Calculated properties

- Tl(0001) on BN(0001) (layered boron nitride structure): r²SCAN+rVV10 spacing 3.59 Å
- Rh(111) on AlN(11−20) (wurtzite structure): r²SCAN+rVV10 spacing 1.98 Å